Simulation summary

Within r2SCAN+rVV10, YZrSb (space group I4/mmm) is found to have a width of the hyperbolic energy window of 0.00 eV, a chroma of 1, a L* of 71, a color coordinate a* of 1, a colour coordinate b* of 1 and a smallest principal value of ħω_p of 2.52 eV.

Mg<sub>2</sub>RhSb (space group Fm-3m) was studied in r²SCAN, where its width of the hyperbolic energy window equals 0.00 eV, its chroma equals 9, its L* equals 85, its color coordinate a* equals 2, its colour coordinate b* equals 9 and its smallest principal value of ħω_p equals 6.05 eV.

Within r2SCAN+rVV10, Th<sub>2</sub>NiAs<sub>2</sub>Po<sub>4</sub> (space group Amm2) is found to have a width of the hyperbolic energy window of 1.45 eV, a chroma of 5, a L* of 74, a color coordinate a* of 2, a colour coordinate b* of 4 and a smallest principal value of ħω_p of 0.75 eV.

Within r2SCAN+rVV10, Hg<sub>2</sub>CdSe (space group P4/mmm) is found to have a width of the hyperbolic energy window of 0.22 eV, a chroma of 6, a L* of 77, a color coordinate a* of 1, a colour coordinate b* of 6 and a smallest principal value of ħω_p of 1.82 eV.

hafnium diphosphide (space group Pnma) was studied in r²SCAN, where its width of the hyperbolic energy window equals 0.00 eV, its chroma equals 2, its L* equals 74, its color coordinate a* equals 0.00, its colour coordinate b* equals -2 and its smallest principal value of ħω_p equals 1.49 eV.

Within r²SCAN, LuBiTe (space group P4/nmm) is found to have a width of the hyperbolic energy window of 1.35 eV, a chroma of 12, a L* of 64, a color coordinate a* of 9, a colour coordinate b* of -8 and a smallest principal value of ħω_p of 1.33 eV.

Within r2SCAN+rVV10, β-silver(I) telluride is found to have a width of the hyperbolic energy window of 0.00 eV, a chroma of 2, a L* of 72, a color coordinate a* of 0.00, a colour coordinate b* of -2 and an α<sub>sol</sub> (flat surface) of 58 %.

Within r2SCAN+rVV10, Ta<sub>4</sub>CoSi (space group P4/mcc) is found to have a width of the hyperbolic energy window of 0.00 eV, a chroma of 1, a L* of 78, a color coordinate a* of 0.00, a colour coordinate b* of -1 and a smallest principal value of ħω_p of 2.20 eV.

Within r²SCAN, NbMoS<sub>3</sub> (space group P2<sub>1</sub>/m) is found to have a width of the hyperbolic energy window of 0.41 eV, a chroma of 2, a L* of 67, a color coordinate a* of 2, a colour coordinate b* of 0.00 and an α<sub>sol</sub> (flat surface) of 57 %.

Th<sub>2</sub>O<sub>2</sub>Te (space group I4/mmm) was studied in r2SCAN+rVV10, where its width of the hyperbolic energy window equals 0.00 eV, its chroma equals 10, its L* equals 45, its color coordinate a* equals 10, its colour coordinate b* equals -3 and its smallest principal value of ħω_p equals 1.63 eV.

Within r2SCAN+rVV10, PdTl<sub>2</sub>Po<sub>2</sub> (space group Pbam) is found to have a width of the hyperbolic energy window of 0.00 eV, a chroma of 4, a L* of 75, a color coordinate a* of 3, a colour coordinate b* of 3 and a smallest principal value of ħω_p of 2.05 eV.

Within r²SCAN, Cu<sub>3</sub>Al<sub>5</sub> (space group F-43m) is found to have a width of the hyperbolic energy window of 0.00 eV, a smallest principal value of ħω_p of 6.95 eV, a LSPR quality factor −ε′/ε″ (λ = 555 nm) of 0.00, a 555 nm reflectivity contrast between light polarizations of 0 points and a plasma frequency anisotropy ω<sub>p</sub>,mid/ω<sub>p</sub>,max along the principal axes of 1.

Within r²SCAN, PbNbSe<sub>2</sub> (space group P-6m2) is found to have a width of the hyperbolic energy window of 0.46 eV, a chroma of 3, a L* of 70, a color coordinate a* of 0.00, a colour coordinate b* of -3 and a smallest principal value of ħω_p of 2.32 eV.

Within r2SCAN+rVV10, ZrSiS (space group P4/nmm) is found to have a width of the hyperbolic energy window of 0.35 eV, a chroma of 3, a L* of 73, a color coordinate a* of -1, a colour coordinate b* of 3 and a smallest principal value of ħω_p of 1.09 eV.

Within r2SCAN+rVV10, thorium diantimonide (space group P4/nmm) is found to have a width of the hyperbolic energy window of 0.00 eV, a chroma of 5, a L* of 73, a color coordinate a* of 0.00, a colour coordinate b* of -5 and a smallest principal value of ħω_p of 2.77 eV.

Na<sub>5</sub>Li<sub>2</sub>Hg (space group P4/mmm) was studied in r²SCAN, where its width of the hyperbolic energy window equals 0.00 eV, its chroma equals 2, its L* equals 95, its color coordinate a* equals -1, its colour coordinate b* equals 2 and its smallest principal value of ħω_p equals 5.50 eV.

Th3CTe (space group Cmcm) was studied in r²SCAN, where its width of the hyperbolic energy window equals 0.00 eV, its chroma equals 9, its L* equals 75, its color coordinate a* equals 2, its colour coordinate b* equals 9 and its smallest principal value of ħω_p equals 1.65 eV.

Within r2SCAN+rVV10, LiAcSb<sub>2</sub>Se (space group I4/mmm) is found to have a width of the hyperbolic energy window of 1.66 eV, a chroma of 15, a L* of 80, a color coordinate a* of -5, a colour coordinate b* of 14 and a smallest principal value of ħω_p of 1.21 eV.

LiIn<sub>3</sub> (space group I4/mmm) was studied in r²SCAN, where its width of the hyperbolic energy window equals 0.00 eV, its L* equals 94, its smallest principal value of ħω_p equals 5.96 eV, its LSPR quality factor −ε′/ε″ (λ = 250 nm) equals 2.83, its light transmittance τ<sub>v</sub> of a layer of thickness 10 nm under daylight illumination equals 15 % and its 250 nm reflectivity contrast between light polarizations equals 0 points.

CaAlSi (space group P-6m2) was studied in r²SCAN, where its width of the hyperbolic energy window equals 0.00 eV, its chroma equals 8, its L* equals 67, its color coordinate a* equals 2, its colour coordinate b* equals -8 and its smallest principal value of ħω_p equals 2.73 eV.

Within r²SCAN, YNiGa<sub>2</sub> (space group Cmcm) is found to have a width of the hyperbolic energy window of 0.00 eV, a chroma of 15, a L* of 78, a color coordinate a* of -3, a colour coordinate b* of 14 and a smallest principal value of ħω_p of 3.47 eV.

YCdSb (space group P4/nmm) was studied in r²SCAN, where its width of the hyperbolic energy window equals 0.00 eV, its chroma equals 2, its L* equals 74, its color coordinate a* equals -1, its colour coordinate b* equals -2 and its smallest principal value of ħω_p equals 3.46 eV.

Within r²SCAN, Li<sub>4</sub>ZrPt<sub>3</sub>Au<sub>2</sub> (space group P4/mmm) is found to have a width of the hyperbolic energy window of 0.00 eV, a chroma of 5, a L* of 81, a color coordinate a* of 0.00, a colour coordinate b* of 5 and a smallest principal value of ħω_p of 5.04 eV.

SrBiAs (space group P2<sub>1</sub>/m) was studied in r²SCAN, where its width of the hyperbolic energy window equals 1.46 eV, its chroma equals 16, its L* equals 81, its color coordinate a* equals -2, its colour coordinate b* equals 15 and its smallest principal value of ħω_p equals 1.08 eV.